DFT results

[DFT-r2SCAN] heidornite (Na2Ca3B5O18S2H2Cl): mean phonon frequency (Na) = 159 cm-1, mean phonon frequency (Ca) = 200 cm-1, mean phonon frequency (H) = 1675 cm-1, mean phonon frequency (B) = 889 cm-1, mean phonon frequency (S) = 689 cm-1, mean phonon frequency (Cl) = 154 cm-1
[r²SCAN+U] cubic RbNiF3 in Pm-3m: mean phonon frequency (Rb) = 109 cm-1, mean phonon frequency (Ni) = 225 cm-1, mean phonon frequency (F) = 269 cm-1
[DFT-r2SCAN] Bi2OS2 in #36: mean phonon frequency (Bi) = 82 cm-1, mean phonon frequency (O) = 335 cm-1, mean phonon frequency (S) = 196 cm-1
[r²SCAN+U] CoP2O6 in C2/c: mean phonon frequency (Co) = 210 cm-1, mean phonon frequency (P) = 638 cm-1, mean phonon frequency (O) = 539 cm-1
[DFT-r2SCAN] SrGeN2 in #15: mean phonon frequency (Sr) = 134 cm-1, mean phonon frequency (Ge) = 274 cm-1, mean phonon frequency (N) = 506 cm-1
[DFT-r2SCAN] Ba-Ga-Al compound Ba3Ga2Al3 in #194: mean phonon frequency (Ba) = 74 cm-1, mean phonon frequency (Ga) = 118 cm-1, mean phonon frequency (Al) = 203 cm-1
[r²SCAN+rVV10] BiMnSe2Br in Pnma: mean phonon frequency (Bi) = 76 cm-1, mean phonon frequency (Mn) = 131 cm-1, mean phonon frequency (Se) = 139 cm-1, mean phonon frequency (Br) = 96 cm-1
[DFT-r2SCAN] ZnBaP2O7 in #2: mean phonon frequency (Ba) = 96 cm-1, mean phonon frequency (Zn) = 175 cm-1, mean phonon frequency (P) = 639 cm-1, mean phonon frequency (O) = 510 cm-1
[r²SCAN+U] ZnMnWO6 (zinc manganese tungsten oxide) in #102: mean phonon frequency (Zn) = 174 cm-1, mean phonon frequency (Mn) = 334 cm-1, mean phonon frequency (W) = 184 cm-1, mean phonon frequency (O) = 468 cm-1
[r²SCAN+rVV10] MnZrTe3 (manganese zirconium telluride) in #11: mean phonon frequency (Mn) = 126 cm-1, mean phonon frequency (Zr) = 154 cm-1, mean phonon frequency (Te) = 109 cm-1
[r²SCAN+U] FeGa2P3O12 in #5: mean phonon frequency (Fe) = 274 cm-1, mean phonon frequency (Ga) = 250 cm-1, mean phonon frequency (P) = 646 cm-1, mean phonon frequency (O) = 522 cm-1
[DFT-r2SCAN] sulvanite-type TaCu3Se4 in #215: mean phonon frequency (Cu) = 131 cm-1, mean phonon frequency (Ta) = 160 cm-1, mean phonon frequency (Se) = 165 cm-1
[DFT-r2SCAN] AgZnF5 (silver zinc fluoride) in #2: mean phonon frequency (Ag) = 197 cm-1, mean phonon frequency (Zn) = 193 cm-1, mean phonon frequency (F) = 282 cm-1
[DFT-r2SCAN] cubic perovskite ZnKF3: mean phonon frequency (K) = 128 cm-1, mean phonon frequency (Zn) = 201 cm-1, mean phonon frequency (F) = 248 cm-1
[r²SCAN+rVV10] SnMnCu2Te2Se2 in #5: mean phonon frequency = 132 cm-1, Debye temperature of the mean phonon frequency = 253 K, widest phonon gap = 8 cm-1, zero point energy = 24.5 meV/atom, isochoric specific heat at 298 K = 0.268 J/(g K)
[DFT-r2SCAN] RbZnH2Se2O6Br in #13: mean phonon frequency (Rb) = 76 cm-1, mean phonon frequency (Zn) = 164 cm-1, mean phonon frequency (H) = 1619 cm-1, mean phonon frequency (Se) = 243 cm-1, mean phonon frequency (Br) = 90 cm-1, mean phonon frequency (O) = 424 cm-1
[DFT-r2SCAN] post-perovskite RhCaO3: mean phonon frequency (Ca) = 221 cm-1, mean phonon frequency (Rh) = 253 cm-1, mean phonon frequency (O) = 435 cm-1
[DFT-r2SCAN] YAgC2O6 in #15: mean phonon frequency (Ag) = 82 cm-1, mean phonon frequency (Y) = 184 cm-1, mean phonon frequency (C) = 1006 cm-1, mean phonon frequency (O) = 501 cm-1
[r²SCAN+rVV10] CrSe2 (chromium selenide) in #160: mean phonon frequency (Cr) = 250 cm-1, mean phonon frequency (Se) = 158 cm-1
[DFT-r2SCAN] Ba2Cu(OH)6 in P21/c: mean phonon frequency (Ba) = 98 cm-1, mean phonon frequency (Cu) = 201 cm-1, mean phonon frequency (O) = 347 cm-1, mean phonon frequency (H) = 1665 cm-1
[DFT-r2SCAN] Fe2CuGe2 (iron copper germanide) in #51: mean phonon frequency (Fe) = 217 cm-1, mean phonon frequency (Cu) = 149 cm-1, mean phonon frequency (Ge) = 163 cm-1
[DFT-r2SCAN] SrAl4O7 (strontium aluminum oxide) in #15: mean phonon frequency (Sr) = 136 cm-1, mean phonon frequency (Al) = 482 cm-1, mean phonon frequency (O) = 490 cm-1
[r²SCAN+U] Mn2FeCr3O8 (manganese iron chromium oxide) in #166: mean phonon frequency (Mn) = 211 cm-1, mean phonon frequency (Fe) = 246 cm-1, mean phonon frequency (Cr) = 314 cm-1, mean phonon frequency (O) = 466 cm-1
[DFT-r2SCAN] KPrO2 in R-3m: mean phonon frequency (K) = 133 cm-1, mean phonon frequency (Pr) = 139 cm-1, mean phonon frequency (O) = 327 cm-1